| compound | symmetry | case | method | remark | result |
|---|---|---|---|---|---|
| Pt4Pd4Ga | I4/mmm | with the lattice vectors of Pt4Ni4Ga | AM05 | - | electronic DOS in a window of about ±0.2 eV centered on the Fermi energy 0.845 states/eV per atom |
| C10H22 | P-1 | at 1 GPa | r2SCAN+D3(BJ) | - | calculated E_g 7.2 eV |
| YGaO3 | P4mm | on the lattice of BiGaO3 | LDA | - | calculated minimum direct band gap 3.266 eV |
| La3SiN | Cmcm | - | MACE-MPA-0 (machine-learned potential) | doubtful: it relaxed to a cell whose proportions differ from the given one's by over 8% | lowest zone-center optical phonon frequency (negative if imaginary) 46.44 1/cm |
| CdSnSSe | Pmm2 | pressure: 2 GPa | r²SCAN | - | electronic DOS in a window of about ±0.2 eV centered on the Fermi energy 0.200 states/eV per atom |
| InGa3Al4As8 | R3m | - | HSE06 | - | calculated E_g 1.4 eV |
| SnW2S8 | P-3m1 | - | rev-vdW-DF2 | - | cell volume per atom 26 Å³ per atom |
| Sc2Cu2Al2InSn | Cmmm | (100) plane strained biaxially by +1.5% | HSE06 | - | electronic DOS in a window of about ±0.2 eV centered on the Fermi energy 0.362 states/eV per atom; ΔE vs. the undeformed cell 4.564 meV/atom; avg. in-plane stress (+ = tension) 2.543 GPa |